[optB88-vdW] (10-10) Ca2Pd6Sb3 surface [P-62m, #189], 13.2 Å slab (remark: doubtful: it includes the strain energy of another functional's geometry): specific surface energy = 0.7 J m-2
[PBEsol] (100) LiNaO2Zn surface [C2/m, #12], 21.1 Å slab: specific surface energy = 0.5 J m-2
[PBEsol] (010) CuInSTe surface [Cc, #9], 12.4 Å slab: specific surface energy = 0.4 J m-2
[PBEsol] Mg3BN3 [P4/mmm], (110) surface, 8.7 Å film: specific surface energy = 0.8 J m-2
[HSE12s+SOC] (100) Ag3Pt surface [I4/mmm, #139], 4.0 Å slab (remark: doubtful: it includes the strain energy of another functional's geometry): specific surface energy = 1.0 J m-2
[r2SCAN] (100) GeMg2O8Sn2 surface [C2/m, #12], 15.0 Å slab: specific surface energy = 0.9 J m-2
[HSE06] (001) Au3V surface [P4/nmm, #129], 13.3 Å slab (remark: doubtful: it includes the strain energy of another functional's geometry): specific surface energy = 1.1 J m-2
[HSEsol] (100) Co2Nb2Rh surface [P4/mbm, #127], 6.7 Å slab (remark: doubtful: it includes the strain energy of another functional's geometry): specific surface energy = 3.2 J m-2
[HSE06] (10-10) CoGeMn surface [P-62m, #189], 10.5 Å slab (remark: doubtful: it includes the strain energy of another functional's geometry): specific surface energy = 1.6 J m-2
[BLYP] (110) Ir5Rh surface [Amm2, #38], 3.5 Å slab (remark: doubtful: it includes the strain energy of another functional's geometry): specific surface energy = 2.1 J m-2
[PBEsol] (11-20) As2CrSc surface [R-3m, #166], 3.8 Å slab: specific surface energy = 1.3 J m-2
[HSE06] (110) Pd4Te surface [P-421c, #114], 3.8 Å slab (remark: doubtful: it includes the strain energy of another functional's geometry): specific surface energy = 1.2 J m-2
[SevenNet-l3i5 (machine-learned potential)] Ti2TaCo3 [P4/mmm], (101) surface, 11.0 Å film: specific surface energy = 1.6 J m-2
[PBEsol] (10-10) AgCo surface [P-3m1, #164], 4.7 Å slab (remark: doubtful: this method may have relaxed the cell to another structure than the given one): specific surface energy = 1.4 J m-2
[PBEsol] (110) AgScYZn surface [F-43m, #216], 4.9 Å slab: specific surface energy = 1.2 J m-2
[HISS] (010) Ag5IrSc6 surface [Cmmm, #65], 21.4 Å slab (remark: doubtful: it includes the strain energy of another functional's geometry): specific surface energy = 1.2 J m-2
[HSE06] (010) Ag2InSr2 surface [C2/c, #15], 9.1 Å slab (remark: doubtful: it includes the strain energy of another functional's geometry): specific surface energy = 0.7 J m-2
[PET-OMat-S (machine-learned potential)] (100) GaRhV2 surface [I4/mmm, #139], 10.3 Å slab: specific surface energy = 2.0 J m-2
[r2SCAN] (110) GaTi3Zn2 surface [P4/mmm, #123], 7.9 Å slab: specific surface energy = 1.8 J m-2
[MACE-MPA-0 (machine-learned potential)] Sc3ZnN [Cmcm], (110) surface, 9.4 Å film: specific surface energy = 1.4 J m-2
[optB88-vdW] Ru6Pt [R-3m], (11-20) surface, 4.0 Å film (remark: doubtful: it includes the strain energy of another functional's geometry): specific surface energy = 2.9 J m-2
[r²SCAN+rVV10] (010) CoTa surface [Cmcm, #63], 12.4 Å slab: specific surface energy = 3.3 J m-2
[r2SCAN] (100) AuHfTa surface [P4/nmm, #129], 8.6 Å slab: specific surface energy = 2.3 J m-2
[HISS] (100) As2BaCrCu surface [I-4m2, #119], 4.1 Å slab (remark: doubtful: it includes the strain energy of another functional's geometry): specific surface energy = 0.6 J m-2
[PBEsol] RbSbO2 [C2/c], (001) surface, 9.3 Å film: specific surface energy = 0.3 J m-2
[LDA] (110) NbNi surface [P4/mmm, #123], 13.4 Å slab (remark: doubtful: it includes the strain energy of another functional's geometry): specific surface energy = 2.7 J m-2
[SevenNet-l3i5 (machine-learned potential)] (100) AlCrCu surface [P4/nmm, #129], 8.8 Å slab: specific surface energy = 2.1 J m-2
[r2SCAN] (100) GaGeLaPd2 surface [P4/nmm, #129], 6.5 Å slab: specific surface energy = 1.2 J m-2
[r2SCAN] BaSc2S3 [P-3m1], (11-20) surface, 9.5 Å film: specific surface energy = 0.8 J m-2
[HSE06] (101) Br6Rb2Te surface [I4/m, #87], 12.4 Å slab: specific surface energy = 0.0 J m-2
[r2SCAN] (110) AuCaGaIn surface [Cmc21, #36], 8.3 Å slab: specific surface energy = 0.9 J m-2
[MS-B86bl] (001) AlAu2 surface [Pnma, #62], 13.3 Å slab (remark: doubtful: it includes the strain energy of another functional's geometry): specific surface energy = 1.3 J m-2